Calculated properties

monoclinic SrNbVO6 [Cm, #8]
functional: r2SCAN meta-GGA
highest vibration at Γ, without the longitudinal shift: 902 cm⁻¹

TiOF2 [Cmcm]
functional: r2SCAN+rVV10
highest vibration at Γ, without the longitudinal shift: 771 cm⁻¹
strongest Raman line between 120 and 400 cm⁻¹: 274 cm⁻¹
scattering efficiency of the strongest Raman line between 120 and 400 cm⁻¹: 677.2 10⁻⁹ per cm and steradian
scattering efficiency of all the Raman lines between 120 and 400 cm⁻¹, longitudinal ones aside: 977.5 10⁻⁹ per cm and steradian
share of the strongest Raman line between 120 and 400 cm⁻¹ in the spectrum's area: 21 %

CaTiN2 [P4/nmm]
functional: r2SCAN meta-GGA
highest vibration at Γ, without the longitudinal shift: 847 cm⁻¹
lowest optical vibration: 129 cm⁻¹
root-mean-square frequency of the vibrations: 403 cm⁻¹

cubic RbTaCl6 [F-43m, #216]
functional: r2SCAN+rVV10
highest vibration at Γ, without the longitudinal shift: 382 cm⁻¹
scattering efficiency of the strongest Raman line between 120 and 400 cm⁻¹: 385.1 10⁻⁹ per cm and steradian
scattering efficiency of all the Raman lines between 120 and 400 cm⁻¹, longitudinal ones aside: 747.8 10⁻⁹ per cm and steradian
share of the strongest Raman line between 120 and 400 cm⁻¹ in the spectrum's area: 51 %

orthorhombic SnIF [Pnma, #62]
functional: r2SCAN+rVV10
highest vibration at Γ, without the longitudinal shift: 303 cm⁻¹

tetragonal SrCu2P4 [I4/mmm, #139]
functional: r2SCAN meta-GGA
highest vibration at Γ, without the longitudinal shift: 490 cm⁻¹
lowest optical vibration: 65 cm⁻¹
frequency of Sr in step with its own copies: 76 cm⁻¹

tetragonal MgGa2S4 [I-4, #82]
functional: r2SCAN meta-GGA
highest vibration at Γ, without the longitudinal shift: 368 cm⁻¹
strongest Raman line between 120 and 400 cm⁻¹: 213 cm⁻¹
scattering efficiency of the strongest Raman line between 120 and 400 cm⁻¹: 779.0 10⁻⁹ per cm and steradian
scattering efficiency of all the Raman lines between 120 and 400 cm⁻¹, longitudinal ones aside: 1257.8 10⁻⁹ per cm and steradian
share of the strongest Raman line between 120 and 400 cm⁻¹ in the spectrum's area: 59 %

KPd3P4 [P6/mmm]
functional: r2SCAN meta-GGA
highest vibration at Γ, without the longitudinal shift: 554 cm⁻¹
lowest optical vibration: 43 cm⁻¹
frequency of K in step with its own copies: 52 cm⁻¹